Simulation summary

Q³ α-cristobalite SiO2(101) surface (4.9 SiOH nm⁻²), band of the antisymmetric Ir-C stretch of CH bonded to two C and Ir (mixed with the skeletal bend at CH bonded to two C and Ir; rock of CH2 bonded to two C; the higher in wavenumber of 2 such; 2 modes per cell) at the reacting site after the step O-H* + Ir(EtCp)(cod) → O-Ir(cod)* + EtCpH (cod = 1,5-cyclooctadiene), slab model with a cell area of 1.6 nm² | rev-vdW-DF2 (remark: the product may have lower forms) | average length of the stretching bonds: 2.080 Å
bare Mo(110), band of the C-H stretch of CH3 bonded to N (the higher in wavenumber of 2 such; 2 modes per cell) at the reacting site before the step NMe2* → MeN=CH2* + H* (earlier: NMe2 is adsorbed alone), 1.1 nm² cell | DFT-PBEsol | average length of the stretching bonds: 1.110 Å
Ru(0001) covered by a quarter monolayer of hcp-hollow O in a (2×2) structure, band of the antisymmetric Ru-C stretch of CH bonded to two C and Ru (the lower in wavenumber of 2 such; 3 modes per cell) at the reacting site after the step RuCp2 → C10H9Ru* + H* (RuCp2 dissociates at a C-H bond of a ring), slab model with a cell area of 1.0 nm² | DFT-PBEsol (remark: the product may have lower forms) | average length of the stretching bonds: 2.166 Å
NH2/NH-terminated β-Si3N4(0001) (6.0 NH2 nm⁻², 6.0 NH nm⁻²), band of the Si-N stretch of NH2 bonded to Si (mixed with the motion of the slab's own bonds; the lower in wavenumber of 2 such; one mode per cell) at the reacting site after the step N-H* + Hf(NEtMe)4 → N-Hf(NEtMe)3* + HNEtMe, slab model with a cell area of 1.5 nm² | rev-vdW-DF2 (remark: the product may have lower forms) | average length of the stretching bonds: 1.758 Å
bare Al(111), band of the C-C stretch of CH bonded to two C (mixed with the bend of CH bonded to two C; the highest in wavenumber of 4 such; one mode per cell) at the reacting site after the step RuCp2 → Ru(C5H5)* + C5H5*, 1.1 nm² cell | DFT-PBEsol (remark: the product may have lower forms) | average length of the stretching bonds: 1.403 Å
uncovered (111) face of gold, band of the symmetric C-H stretch of CH3 bonded to N (2 modes per cell) at the reacting site after the step SiMe3(NMe2) → SiMe3* + NMe2*, slab model with a cell area of 1.2 nm² | DFT-PBEsol (remark: the real surface's full reconstruction is left out; the product may have lower forms) | average length of the stretching bonds: 1.111 Å
uncovered (111) face of rhodium, band of the N-N stretch of NH2 bonded to N and Rh (mixed with the wag of NH2 bonded to N and Rh; one mode per cell) at the reacting site after the step N2H4 → NHNH2* + H* (N2H4 dissociates at a bond to H), slab model with a cell area of 1.0 nm² | rev-vdW-DF2 (remark: the product may have lower forms) | average length of the stretching bonds: 1.446 Å
clean, 2×1-reconstructed (001) face of silicon, band of the Ge-H stretch of GeH2 bonded to Ge (one mode per cell) at the reacting site after the step Ge2H6(g) → Ge2H5* + H* (at the two atoms of one dimer (bare Ge and bare Ge)), slab model with a cell area of 2.4 nm² | DFT-PBEsol (remark: the product may have lower forms) | average length of the stretching bonds: 1.550 Å
bare GaN(10-10), band of the Mo-O stretch of O bonded to Ga and Mo (one mode per cell) at the reacting site after the step MoO2Cl2 → MoO2Cl* + Cl*, slab model with a cell area of 1.0 nm² | r2SCAN+rVV10 (remark: the product may have lower forms) | average length of the stretching bonds: 1.782 Å | bond-parallel Cartesian force constant k∥ between the two bonded atoms: 28.9 eV/Å²
OH-terminated 4H-SiC(0001) (one OH per surface Si atom), band of the O-H stretch of hydrogen-bonded OH bonded to Si (the 2nd highest in wavenumber of 3 such; one mode per cell) at the reacting site after the step O-H* + HfCl4 → O-HfCl3* + HCl, slab model with a cell area of 1.0 nm² | DFT-PBEsol (remark: an idealized termination; the product may have lower forms) | average length of the stretching bonds: 0.993 Å
Ge(100)-(2×1), with one SH and one H on each dimer, and every SH on the same side of the row, band of the S-H stretch of SH bonded to Ge (one mode per cell) at the reacting site before the step S-H* + HfCl4 → S-HfCl3* + HCl, 1.3 nm² cell | r2SCAN+rVV10 | average length of the stretching bonds: 1.345 Å | bond-parallel Cartesian force constant k∥ between the two bonded atoms: 25.1 eV/Å²
adsorbate-free amorphous InGaZnO4, band of the Ga-O stretch of O bonded to Al and Ga (mixed with the Al-O stretch of O bonded to Al and Ga; one mode per cell) at the reacting site after the step AlMe2* → AlMe* + Me* (earlier: AlMe3 monomer dissociates at its bond to Me), slab model with a cell area of 1.2 nm² | rev-vdW-DF2 (remark: one small patch, and a learned potential made the glass; the product may have lower forms) | average length of the stretching bonds: 1.801 Å